First-principles data

| Crystal | Space group | Case | Method | Remark | Surface formation energy with respect to the bulk and H2 molecules [J m-2] |
|---|---|---|---|---|---|
| α-Sn | Fd-3m | (311) surface, 5.9 Å thick hydrogen-passivated film | HSE06 | doubtful: it includes the strain energy of another functional's geometry | 0.542 |
| ordered Sn0.25Si0.25Ge0.5 | Pmc21 | (010) surface, 21.3 Å thick hydrogen-passivated film | PET-MAD-S 1.6 (machine-learned potential) | - | 0.473 |
| SiSn | Pmna | (100) surface, 4.2 Å film, hydrogen-capped | HSE06 | doubtful: it includes the strain energy of another functional's geometry | 0.188 |
| Sn3Ge2Si | I-4m2 | (100) surface, 4.3 Å thick hydrogen-passivated film | PET-OMat-S (machine-learned potential) | - | 0.285 |